Computed values

1. tetragonal Na3SbS4: RPBE (remark: the highest of several in any direction) zone-centre longitudinal optic mode frequency 377 cm^-1
2. xenotime TmPO4: r2SCANh (remark: the highest of several in any direction) zone-centre longitudinal optic mode frequency 1214 cm^-1
3. spinel ZnFe2O4 (Fd-3m): hybrid DFT (HSE06) (remark: the highest of several) zone-centre longitudinal optic mode frequency 644 cm^-1
4. delafossite LaCuO2 (R-3m): r2SCAN+D4 (remark: the highest of several in any direction) zone-centre longitudinal optic mode frequency 705 cm^-1
5. LiNiPO4 (Pnma): B3LYP (remark: the highest of several in any direction) zone-centre longitudinal optic mode frequency 1170 cm^-1
6. brucite (Mg(OH)2): revPBE+D3 (remark: the highest of several in any direction) zone-centre longitudinal optic mode frequency 3767 cm^-1
7. scheelite-type BaWO4 (I41/a): r2SCAN+rVV10 (remark: the highest of several in any direction) zone-centre longitudinal optic mode frequency 905 cm^-1
8. geikielite (MgTiO3) (R-3): RPBE (remark: the highest of several in any direction) zone-centre longitudinal optic mode frequency 765 cm^-1
9. 1T-PtS2 (P-3m1): DFT (PBEsol) (remark: the highest of several in any direction) zone-centre longitudinal optic mode frequency 323 cm^-1
10. magnetoplumbite-type BaFe12O19: r2SCAN+rVV10 (remark: the highest of several in any direction; with HSE06's ε∞) zone-centre longitudinal optic mode frequency 731 cm^-1
11. ZnAl2O4 spinel (Fd-3m): B3LYP (remark: the highest of several) zone-centre longitudinal optic mode frequency 824 cm^-1
12. o-TbMnO3: PBE+U (remark: the highest of several in any direction) zone-centre longitudinal optic mode frequency 637 cm^-1